a single interstitial Sn atom in a-Ti$_{42}$C$_{17}$N$_{41}$ (relaxed from the largest voids, mean over sites) was studied in PBEsol on r2SCAN geometries (remark: not checked against measurements; a learned potential made the glass; the glass settled further at some sites), where its solution energy referenced to bulk Sn equals 0.76 eV. Within r2SCAN+rVV10, one N2 molecule in SiO$_{2}$ in the amorphous state (at one cell's lowest site, centred 3.4 Å from the nearest atom of the undisturbed glass, closest contact N to O 3.27 Å) (remark: not checked against measurements; a learned potential made the glass) is found to have an incorporation energy relative to the isolated gas species (negative if bound) of -0.31 eV and a change in zero-point energy on dissolution of 0.02 eV. H trapped at a vacancy of Ta in Ta2N (P-31m) (H next to 3 Ta and 1 N, including the vacancy's formation, H taken from H2 gas, removed Ta referred to the pure element) was studied in r2SCAN+rVV10 on rescaled r2SCAN geometries (remark: not checked against measurements), where its dissolution energy neglecting zero-point vibrations equals 2.16 eV and its dissolution energy with r2SCAN zero-point correction equals 2.23 eV. interstitial Zn in H-free amorphous SiOC at 9% C (charge +2, Fermi level at mid-gap, mean over cells' lowest sites) was studied in HSE06 on r2SCAN geometries (remark: not checked against measurements; the glass is a bond-switching model), where its solution energy with a gas-phase Zn atom as reference equals 1.37 eV. Within r2SCAN meta-GGA, the bound S–vacancy pair, with the vacancy on the Ni site, in NiAl (nickel monoaluminide) (Pm-3m) (S next to 8 Al and 6 Ni, including the vacancy's formation, S taken from H2S with release of H2, removed Ni referred to the pure element) (remark: not checked against measurements) is found to have a dissolution energy neglecting zero-point vibrations of 2.88 eV and a solution energy E$_{sol}$ including zero-point energy of 2.77 eV. Ag on Cu's site in CuAl2 (I4/mcm) (rich limits set by the pure elements or spontaneous vacancies, ignoring other compounds) was studied in r2SCAN meta-GGA (remark: not checked against measurements), where its Ag impurity formation energy in the Cu-rich limit, referenced to bulk Ag equals 1.00 eV and its Ag impurity formation energy in the Al-rich limit, referenced to bulk Ag equals 0.52 eV. The point defect $\mathrm{Ni_{Ta}}$ in Ta$_{4}$N$_{3}$ (I4/mmm) (an ordered alloy, the lowest of the inequivalent sites) was studied in optB86b-vdW on r2SCAN geometries (remark: not checked against measurements), where its solution energy of Ni relative to bulk Ni and bulk Ta equals 1.54 eV. The point defect $\mathrm{Pt_{Ti}}$ in TiAl$_{3}$ (titanium trialuminide) (I4/mmm) was studied in optB86b-vdW on r2SCAN geometries (remark: not checked against measurements), where its solution energy of Pt relative to bulk Pt and bulk Ti equals 0.15 eV.